Simulation summary

1. CdAl4P4Se (R3m, No. 160), neutral aluminum monovacancy (site 4 of 4), cell size N_atoms = 40: r2SCAN theoretical widest gap near the Fermi level 0.923 eV, theoretical gap between filled and empty levels 0.000 eV
2. ordered Zr0.5Hf0.5O2 (I4_1/a, No. 88): PBEsol theoretical band gap 4.23 eV
3. Sc2AsTe (C2/m, No. 12): r2SCAN volume 22.9 Å³/atom
4. In2GaAlSe6 (C2/c), (001) surface, 10.5 Å film: HISS electron affinity 4.20 eV
5. Ni5Ge (Cmmm), (100) surface, 5.3 Å film: r2SCAN net moment 0.34 μB/atom
6. MgCd4O5 (I4/m), (001) surface, 9.2 Å film: r2SCAN surface energy 0.78 J/m2
7. Ba2MgSO6 (Fm-3m, No. 225): LDA theoretical band gap 1.37 eV
8. CaYAu2Ga4 (Amm2, No. 38), titanium-for-calcium substitution, substitution level 1/4: PBEsol density of states within about 0.4 eV of the Fermi level 0.356 states/eV per atom
9. Nb2Tl5S4Cl9 (Immm, No. 71), silicon-for-thallium substitution (6-fold site), substitution level 1/10: PBEsol substitution energy 2.79 eV
10. SrInGaO4 (Imma, No. 74): PBEsol hole mass (harmonic mean over directions) 2.266 m_e, shear modulus (Hill average) 30.77 GPa, Young's modulus (Hill average) 85.65 GPa, highest zone-centre vibration of the computed cell 627.1 cm⁻¹, energy of mixing from SrIn2O4 and SrGa2O4 in the Fd-3m structure 6.956 meV/atom, Poisson's ratio (Hill average) 0.392
11. Rh2Pt (Pnma, No. 62), neutral rhodium monovacancy (site 1 of 2), in the rhodium-rich limit, using a cell of 24 atoms: BEEF-vdW (remark: doubtful: it includes the strain energy of another functional's geometry) defect formation energy 1.01 eV
12. YAgPd6O8 (Pm-3), neutral H interstitial, 32-atom cell: HSE06 theoretical gap between filled and empty levels 0.000 eV
13. Ru5Pt3 (Cmm2, No. 35), neutral platinum monovacancy (site 2 of 2), in the ruthenium-rich limit, using a cell of 32 atoms: r2SCAN+SOC (remark: doubtful: it includes the strain energy of another functional's geometry) defect formation energy 1.75 eV
14. CaCoSb2 (P4/nmm), (100) surface, 8.5 Å film: vdW-DF (remark: doubtful: it includes the strain energy of another functional's geometry) surface energy 0.63 J/m2
15. Sr2CaAg2Al7 (C2/m, No. 12), zinc-for-aluminum substitution (6-fold site), substitution level 1/21: HSE06 substitution energy 0.22 eV
16. BaAs3 (C2/m, No. 12): B3PW91 theoretical band gap 1.39 eV
17. Au8Ag3Al2 (Cmmm), (010) surface, 22.4 Å film: HSE06 (remark: doubtful: it includes the strain energy of another functional's geometry) surface energy 1.09 J/m2
18. MnRh (Pm-3m), neutral Rh vacancy, 32-atom cell: PBEsol mean outward shift of the defect site's first shell of neighbours -0.096 Å, largest shift of a host atom 0.096 Å
19. IrB (Cmcm, No. 63), manganese-for-iridium substitution, substitution level 1/16: PBEsol substitution energy 0.44 eV
20. ordered KFeAl0.5Ga0.5H6 (C2, No. 5): PBEsol (remark: doubtful) hole mass (harmonic mean over directions) 6.872 m_e
21. La4Ni4Fe3RuAl8 (I-42m, No. 121): PBEsol+DMFT largest lasting moment of a d shell in the paramagnet 1.087 μB, largest instantaneous moment of a d shell 1.987 μB, mass enhancement of the quasiparticles 1.657
22. (001)-oriented LaCoO3 surface (Pnma, No. 62), film thickness 10.8 Å: r2SCAN+rVV10 (remark: doubtful: it includes the strain energy of another functional's geometry) surface energy 1.66 J/m2
23. ZrWMo2S8 (P3m1, No. 156), neutral sulfur monovacancy (site 8 of 8), cell size N_atoms = 36: GFN1-xTB (tight binding) (remark: doubtful: it relaxed to a cell whose proportions differ from the given one's by over 8%) density of states within about 0.4 eV of the Fermi level 0.379 states/eV per atom
24. TiHf2NbC4 (P2/m, No. 10), neutral hafnium monovacancy (site 2 of 2), 32-atom supercell, referenced to the pure elements: MACE-MPA-0 (machine-learned potential) defect formation energy 6.90 eV